Task: estimate the DFT (LDA) result for CoNiSi2 (space group Pmm2).
Answer: electronic density of states near the Fermi level (within about 0.4 eV) 0.410 states/eV per atom, near-E_F spin polarization -15.02 % and largest on-site spin moment 0.252 Bohr magnetons